Computed values

Formula  Case  Functional  Remark  Result
cyclo[CCHCHCHCHCH]* on N/Ti-terminated TiN(100)  -  rev-vdW-DF2  -  shortest bond from adsorbate C to surface Ti 2.18 Å; longest C-C bond length within the adsorbate 1.41 Å
CCHCHCHCC/C54-TiSi2(131) (Si/Ti-terminated, axis convention a < b < c)  -  rev-vdW-DF2  -  shortest bond from adsorbate C to surface Ti 1.92 Å; shortest bond from adsorbate C to surface Si 1.83 Å; longest C-C bond length within the adsorbate 1.45 Å; longest C-H bond length within the adsorbate 1.10 Å
AlEt3 adsorbed on bare anatase TiO2(101)  coverage 0.86 per nm², intact  r2SCAN+rVV10  at best metastable, as a reacted form is lower in r2SCAN+rVV10  shortest bond from adsorbate C to surface Ti 2.46 Å; shortest bond from adsorbate H to surface Ti 2.20 Å; shortest bond from adsorbate Al to surface O 1.82 Å; largest change in Al-C bond length on adsorption 0.142 Å
C_ad on TiAl(110) (γ phase, Al-terminated)  -  rev-vdW-DF2  -  shortest bond from adsorbate C to surface Ti 1.97 Å; shortest bond from adsorbate C to surface Al 2.01 Å